Calculated properties

B3LYP-D4/C-PCM with no outer waters run on [AgCl(OH)]⁻(aq), S = 0 state in a linear coordination environment finished: O-H bond length of the most positive H = 0.969 Å, zero-point energy = 32.0 kJ/mol, coordination number of Ag = 2
B3LYP-D4/C-PCM with no outer waters run on [In(C2H5O7P2)(OH)(H2O)3]⁻(aq), octahedral, singlet, ligand bound by 2 phosphoryl O, protonated at alcohol O and phosphoryl O; ligand, in any protonation state: 1-hydroxyethane-1,1-diphosphonate finished: O-H bond length of the most positive H = 0.972 Å, zero-point energy = 479.8 kJ/mol, coordination number of In = 6
B3LYP-D4/C-PCM with no outer waters run on neutral complex [Cu(C3H6NO2)(H2O)] in water, T-shaped, singlet, ligand bound by 1 amine N and 1 carboxyl O; ligand, in any protonation state: β-alaninate finished: O-H bond length of the most positive H = 0.971 Å, zero-point energy = 322.5 kJ/mol, coordination number of Cu = 3
B3LYP-D4/C-PCM with no outer waters run on [MoO3(C6H4NO2)(H2O)]⁻(aq), distorted octahedral, singlet, ligand bound by 1 carboxyl O and 1 ring N; ligand, in any protonation state: picolinate finished: O-H bond length of the most positive H = 0.971 Å, zero-point energy = 333.3 kJ/mol, coordination number of Mo = 6
B3LYP-D4/C-PCM with no outer waters run on neutral complex [Cd(NO3)2(H2O)4] in water, pentagonal bipyramidal, singlet, ligand bound by 3 O; ligand, in any protonation state: nitrate finished: O-H bond length of the most positive H = 0.972 Å, zero-point energy = 333.8 kJ/mol, coordination number of Cd = 7
B3LYP-D4/C-PCM with no outer waters run on aqueous [CrF3(OH)2(H2O)]²⁻ ion, spin-3/2 octahedral complex finished: O-H bond length of the most positive H = 0.971 Å, zero-point energy = 143.6 kJ/mol, coordination number of Cr = 6
B3LYP-D4/C-PCM with no outer waters run on neutral complex [CuI(H2O)3] in water, distorted tetrahedral, singlet finished: O-H bond length of the most positive H = 0.970 Å, zero-point energy = 186.1 kJ/mol, coordination number of Cu = 4
B3LYP-D4/C-PCM with no outer waters run on neutral complex [Ge(OH)2(H2O)] in water, trigonal-pyramidal shape, multiplicity 1 finished: O-H bond length of the most positive H = 0.973 Å, zero-point energy = 131.6 kJ/mol, coordination number of Ge = 3
B3LYP-D4/C-PCM with no outer waters run on neutral complex [Ta(C2H3O2)(OH)4(H2O)] in water, octahedral, singlet, ligand bound by 1 carboxyl O; ligand, in any protonation state: acetate finished: O-H bond length of the most positive H = 0.971 Å, zero-point energy = 331.9 kJ/mol, coordination number of Ta = 6
B3LYP-D4/C-PCM with no outer waters run on aqueous species NiCl(H2O)5⁺, triplet state, octahedral geometry finished: O-H bond length of the most positive H = 0.971 Å, zero-point energy = 326.0 kJ/mol, coordination number of Ni = 6
B3LYP-D4/C-PCM with no outer waters run on aqueous [In(C3H6NO2)(H2O)4]²⁺, octahedral, singlet, ligand bound by 1 amine N and 1 carboxyl O; ligand, in any protonation state: L-alaninate finished: O-H bond length of the most positive H = 0.974 Å, zero-point energy = 519.0 kJ/mol, coordination number of In = 6
B3LYP-D4/C-PCM with no outer waters run on aqueous [PbCl2(OH)]⁻, trigonal pyramidal, singlet finished: O-H bond length of the most positive H = 0.970 Å, zero-point energy = 33.0 kJ/mol, coordination number of Pb = 3
B3LYP-D4/C-PCM with no outer waters run on neutral complex [Cu(CH3S)(H2O)2] in water, distorted T-shaped, singlet, ligand bound by 1 thiol S; ligand, in any protonation state: methanethiolate finished: O-H bond length of the most positive H = 0.971 Å, zero-point energy = 224.3 kJ/mol, coordination number of Cu = 3
B3LYP-D4/C-PCM with no outer waters run on aqueous species Cu(CH3S)(H2O)4⁺, square pyramidal, doublet, ligand bound by 1 thiol S; ligand, in any protonation state: methanethiolate finished: O-H bond length of the most positive H = 0.972 Å, zero-point energy = 357.9 kJ/mol, coordination number of Cu = 5
B3LYP-D4/C-PCM with no outer waters run on neutral complex [Ce(HO2)3(H2O)3] in water, roughly tricapped trigonal prismatic, doublet, ligand bound by 3 O and 3 OH, protonated at coordinated O ×3; ligand, in any protonation state: peroxide finished: O-H bond length of the most positive H = 0.970 Å, zero-point energy = 309.5 kJ/mol, coordination number of Ce = 9
B3LYP-D4/C-PCM with no outer waters run on neutral complex [Au(OH)3(H2O)] in water, singlet with a square-planar ligand arrangement finished: O-H bond length of the most positive H = 0.976 Å, zero-point energy = 169.8 kJ/mol, coordination number of Au = 4
B3LYP-D4/C-PCM with no outer waters run on aqueous [Si(C2H3O2)2(OH)4]²⁻ ion, octahedral, singlet, ligand bound by 2 carboxyl O; ligand, in any protonation state: acetate finished: O-H bond length of the most positive H = 0.966 Å, zero-point energy = 417.5 kJ/mol, coordination number of Si = 6
B3LYP-D4/C-PCM with no outer waters run on neutral complex [Pt(C3H2O4)(H2O)2] in water, square planar, singlet, ligand bound by 2 carboxyl O; ligand, in any protonation state: malonate (remark: a structure keeps a stray imaginary mode) finished: O-H bond length of the most positive H = 0.975 Å, zero-point energy = 279.2 kJ/mol, coordination number of Pt = 4
B3LYP-D4/C-PCM with no outer waters run on Mn(HO2)(H2O)5²⁺ (aq), octahedral, quintet, ligand bound by 1 O, protonated at O; ligand, in any protonation state: peroxide (remark: spin-contaminated) finished: O-H bond length of the most positive H = 0.974 Å, zero-point energy = 367.2 kJ/mol, coordination number of Mn = 6
B3LYP-D4/C-PCM with no outer waters run on aqueous [TiF2(OH)2(H2O)2], distorted octahedral, singlet finished: O-H bond length of the most positive H = 0.971 Å, zero-point energy = 202.5 kJ/mol, coordination number of Ti = 6
B3LYP-D4/C-PCM with no outer waters run on aqueous species Sr(C2H4NO2)(H2O)7⁺, dodecahedral, singlet, ligand bound by 1 carboxyl O; ligand, in any protonation state: glycinate finished: O-H bond length of the most positive H = 0.969 Å, zero-point energy = 612.0 kJ/mol, coordination number of Sr = 8
B3LYP-D4/C-PCM with no outer waters run on Cu(C2H8N2)(H2O)3²⁺ (aq), square pyramidal, doublet, ligand bound by 2 amine N; ligand, in any protonation state: ethylenediamine finished: O-H bond length of the most positive H = 0.972 Å, zero-point energy = 495.6 kJ/mol, coordination number of Cu = 5
B3LYP-D4/C-PCM with no outer waters run on aqueous [Fe(C6H5N3)(H2O)5]³⁺, octahedral, sextet, ligand bound by 1 ring N, protonated at ring N; ligand, in any protonation state: benzotriazole finished: O-H bond length of the most positive H = 0.974 Å, zero-point energy = 611.0 kJ/mol, coordination number of Fe = 6
B3LYP-D4/C-PCM with no outer waters run on aqueous [MoCl(OH)2(H2O)3], octahedral, quartet finished: O-H bond length of the most positive H = 0.972 Å, zero-point energy = 259.9 kJ/mol, coordination number of Mo = 6
B3LYP-D4/C-PCM with no outer waters run on [As(HPO4)(OH)4]⁻(aq), trigonal bipyramidal, singlet, ligand bound by 1 phosphoryl O, protonated at phosphoryl O; ligand, in any protonation state: phosphate finished: O-H bond length of the most positive H = 0.972 Å, zero-point energy = 222.6 kJ/mol, coordination number of As = 5
B3LYP-D4/C-PCM with no outer waters run on aqueous [Ge(H2SiO4)(OH)4]²⁻ ion, trigonal bipyramidal, singlet, ligand bound by 1 O, protonated at O ×2; ligand, in any protonation state: silicate finished: O-H bond length of the most positive H = 0.968 Å, zero-point energy = 241.3 kJ/mol, coordination number of Ge = 5
B3LYP-D4/C-PCM with no outer waters run on [In(C2H4N4)(H2O)5]³⁺ in aqueous solution, octahedral, singlet, ligand bound by 1 ring N, protonated at ring N; ligand, in any protonation state: 3-amino-1,2,4-triazole finished: O-H bond length of the most positive H = 0.974 Å, zero-point energy = 530.5 kJ/mol, coordination number of In = 6
B3LYP-D4/C-PCM with no outer waters run on aqueous species Ni(NH3)(OH)(H2O)4⁺, triplet state, octahedral geometry finished: O-H bond length of the most positive H = 0.971 Å, zero-point energy = 389.1 kJ/mol, coordination number of Ni = 6
B3LYP-D4/C-PCM with no outer waters run on Sr(H2O)9²⁺ (aq), tricapped trigonal prismatic, singlet finished: O-H bond length of the most positive H = 0.969 Å, zero-point energy = 547.8 kJ/mol, harmonic wavenumber of the symmetric stretch of the bonds to Sr = 219 cm-1, coordination number of Sr = 9
B3LYP-D4/C-PCM with no outer waters run on aqueous [Sc(NH2OH)(H2O)6]³⁺, capped octahedral, singlet, ligand bound by 1 O on N, protonated at amine N; ligand, in any protonation state: hydroxylamine finished: O-H bond length of the most positive H = 0.971 Å, zero-point energy = 507.3 kJ/mol, coordination number of Sc = 7
B3LYP-D4/C-PCM with no outer waters run on MoO2F(OH)3³⁻ (aq), distorted octahedron, spin multiplicity 2 finished: O-H bond length of the most positive H = 0.968 Å, zero-point energy = 115.8 kJ/mol, coordination number of Mo = 6
B3LYP-D4/C-PCM with no outer waters run on C6H14NO3 monoanion in an aqueous medium, singlet, protonated at alcohol O ×2; ligand, in any protonation state: triethanolamine finished: O-H bond length of the most positive H = 1.025 Å, zero-point energy = 543.0 kJ/mol